compound & symmetry & system & method & remark & result \\
\hline
GaAs(110) (clean surface) & - & C atom (bonded to 3 H and Si; one of 3 alike) of intact adsorbed SiMe3(NMe2), surface concentration Γ = 0.74 nm⁻² & PBEsol ΔSCF on r²SCAN+rVV10 geometries & not checked against measurements & binding-energy offset of the C 1s XPS peak from that of C bonded to 3 H and one Si in gas-phase N-(trimethylsilyl)dimethylamine -0.19 eV \\
wurtzite zinc oxide & - & Al-for-Zn substitution, most stable geometry for each charge state & DD-r²SCAN & not checked against measurements & lowest principal value of the elastic dipole tensor for q = +1, E_F = E_VBM (positive = expansive) -2.6 eV; median eigenvalue of P_ij for q = +1 and E_F = E_v (positive = lattice expansion) -1.7 eV; elastic dipole tensor, max. principal value (q = +1, E_F at VBM, > 0 for expansion) -1.7 eV \\
gas-phase reaction Hf(OMe)4(OMe2) → Hf(OMe)4 + Me2O & - & - & ωB97M-V//PBE0-D3(BJ) & not checked against measurements & BDE_298 49.3 kJ/mol; Gibbs free energy change of the reaction at 298 K and 1 bar 6 kJ/mol; Gibbs free energy change of the reaction at 500 K and 1 bar -24 kJ/mol; Gibbs free energy change of the reaction at 700 K and 1 bar -53 kJ/mol \\
Ta(CH3)3Cl2* + Al(CH3)2Cl* -> Ta(CH3)3Cl* + Al(CH3)2Cl2* on Al-terminated Al3Ta (110) & - & - & rev-vdW-DF2 & this method puts whole depositions too far uphill; an adsorbed state has a lower form, perhaps behind a barrier & ΔE_r (each adsorbed species calculated separately) -1.60 eV \\
unmodified β-Ga2O3(010) surface & - & reaction Ga* + 3 Hacnac(g) → Ga vacancy holding 3 H + Ga(acnac)3(g) (acnac = 4-iminopent-2-en-2-olate) at a top Ga atom (originally bonded to 3 O), surface unit cell of 1.37 nm² & r²SCAN+rVV10 & this method missed its lab check on which materials etch; the surface is metastable, as it has a lower form & overall reaction energy per removed atom -3.58 eV \\
monoclinic hafnium oxide & - & interstitial N atom, μ_tot(q = -1) = 0 μB, μ_tot(q = -2) = 1 μB & HISS & one charge is never the lowest (negative U) & ΔQ (-1/-2) 6.32 amu^½ Å; largest shift in atomic position between the relaxed -1 and -2 charge states 0.77 Å \\
germanium-I & - & substitutional Se atom, μ_tot(q = +2) = 0 μB, μ_tot(q = +1) = 1 μB & HISS & such values missed their lab check & photoluminescence linewidth at 0 K for recombination of a conduction-band electron with the defect in charge state +2 0.06 eV; full width at half maximum of the emission band at 0 K for hole capture at charge +1 0.06 eV \\
short-circuited metal-ferroelectric-metal capacitor of P4mm PbTiO3(001) with SrO-terminated SrRuO3(001) as the metal & - & 17 cation planes thick, ending in TiO2, cubic perovskite SrRuO3 strained to fit the film, abrupt single-domain model, with Sn in place of all the outermost cations at its top interface, polarized away from the top interface & LDA on r²SCAN+rVV10 geometries & the same calculation in HSE06 missed its lab check; sensitive to spin; carriers spilled into the film in r2SCAN+rVV10, so barriers and fields reflect a pinned band edge, not the interface & n-type Schottky barrier with polarisation pointing away from the interface 0.92 eV; n-type Schottky barrier with polarisation pointing towards the interface -0.26 eV; hole barrier height for polarization directed away from the interface 0.63 eV; φ_Bp at the interface where P points from the film into the electrode 1.81 eV \\
RuSb & Pnma, no. 62 & - & PBEsol & not checked against measurements & Sharvin conductance per unit area through the (001) plane 0.579 ×10¹⁵ S/m²; Sharvin conductance per unit area through the (100) plane 0.527 ×10¹⁵ S/m²; Sharvin conductance per unit area through the (010) plane 0.745 ×10¹⁵ S/m²; Sharvin conductance per unit area through the (110) plane 0.715 ×10¹⁵ S/m²; Sharvin conductance per unit area through the (101) plane 0.524 ×10¹⁵ S/m²; Sharvin conductance per unit area through the (011) plane 0.745 ×10¹⁵ S/m² \\
Sr + Cd system (two neutral atoms in free space) & - & lowest state found, E(AB) − E(A) − E(B) & scalar-relativistic LDA & not checked against measurements & interatomic potential energy U(r) at r = 1.3 Å 61.24 eV; interatomic potential energy U(r) at r = 1.4 Å 42.07 eV; interatomic potential energy U(r) at r = 1.5 Å 29.30 eV; interatomic potential energy U(r) at r = 1.6 Å 20.72 eV; interatomic potential energy U(r) at r = 1.8 Å 10.89 eV; interatomic potential energy U(r) at r = 2 Å 5.944 eV \\
amorphous multicomponent oxide with In, Ga and Zn cations in a mole ratio of 2:1:1 & - & O atom (bonded to 1 In, 1 Ga and 1 Zn; 2.91 Å from the defect) at an O vacancy holding one H (charge -1; as H on metal; the missing O was bonded to 1 Ga and 2 Zn; nearest metals Zn at 1.6 Å, Ga at 1.6 Å, Zn at 2.2 Å, Zn at 2.6 Å and In at 3.3 Å) & r2SCAN & not checked against measurements; a learned potential made the glass; the structure isn't a minimum in HSE06; it may ionize in a larger cell; metals trap two of the electrons, and in HSE06 such forms are almost never as stable as charge +1; without the cell's charged background, about 0.2 eV higher per unit of positive charge; with the core hole its sign may differ & O 1s XPS binding energy shift (initial-state approximation) referenced to the mean of all O sites in the defect-free film -0.30 eV; initial-state O 1s core-level shift (CLS) from the same atom's binding energy in the pristine structure -0.14 eV \\
diamond cubic Si & Fd-3m & Au on Si's site next to interstitial Si, charge -1, C3v symmetry & PBEsol at r²SCAN's lattice & - & Si-Au bond distance at the defect in the 64-site cell with one k-point 2.356 Å \\
melt-quenched amorphous InGaZnO4 (quench rate 3 K/ps) & - & O atom (bonded to 3 In and 1 Ga; 3.91 Å from the defect) at an O vacancy holding one H (charge -1; as H on metal; the missing O was bonded to 3 In; nearest metals In at 1.6 Å, In at 2.1 Å, In at 2.2 Å, Ga at 2.9 Å and Ga at 3.5 Å) & HSE06 on r²SCAN geometries & such values missed their lab check; a learned potential made the glass; metals trap two of the electrons, and in HSE06 such forms are almost never as stable as charge +1 & C_Q(¹⁷O) -1.95 MHz \\
gas-phase dissociative ionization e⁻ + SnCp → Sn + Cp⁺ + 2 e⁻ & - & - & r²SCAN-D4//ωB97X-D3(BJ) & not checked against measurements; an atom's spin-orbit lowering may be too small & 0 K thermochemical threshold energy 10.55 eV \\
gaseous AlH2I & - & name: dihydridoiodoaluminium & ωB97M-V//ωB97X-D3(BJ) & - & Al 3p character of the added electron's orbital in the geometry-optimised anion 60 %; Al 3s character of the added electron's orbital in the geometry-optimised anion 17 %; I 5p character of the added electron's orbital in the geometry-optimised anion 9 %; H 1s character of the added electron's orbital in the geometry-optimised anion 8 %; contribution from outside the free atoms' occupied shells to the extra electron's orbital in the optimised anion 6 %; root-mean-square radius of the excess electron's orbital at the optimized anion geometry 2.1 Å \\
amorphous SiO2 surface with 4.1 F atoms per nm² & - & Mo(CO)6 adsorbed, 1.45 nm² surface unit cell, gas-phase pressure of 10 Pa & transition-state theory on optB88-vdW//r²SCAN+rVV10 & not checked against measurements; one patch of a glass that a learned potential made; the slab has a lower form & log10(θ) at adsorption-desorption equilibrium for the intact molecule, 250 °C, reactions ignored -6.1 \\